Calculated properties

Formula	Space group	System	Theory	Result
Cr1 Fe1 Ni2 P2	No. 189	-	DFT (PBE)	mean atomic volume 11.3 A^3/atom
Ti3Co3Ge2Si	P-6	-2% biaxial strain in the (0001) plane	DFT (PBEsol)	a-axis length 5.914 Å; cell length c 3.799 Å; density ρ 7.127 g/cm³; avg. NN distance r<sub>NN</sub> 2.377 Å; smallest first-neighbour distance of silicon 2.254 Å; maximum first-shell Si–neighbour separation r<sub>max</sub> 2.558 Å
Cu4 Ga1 Nb1 O8	No. 119	-	HSEsol	largest atomic spin magnetic moment 0.727 μ_B
ordered Ge<sub>0.75</sub>Si<sub>0.25</sub>O<sub>2</sub>	No. 10	(010) biaxial strain, ε<sub>∥</sub> = +2.4%, ε<sub>⊥</sub> = 0	PET-OMAD-S (machine-learned potential)	total energy per atom referenced to zero strain 14.34 meV per atom; ⟨σ<sub>∥</sub>⟩ (tension positive) 9.800 GPa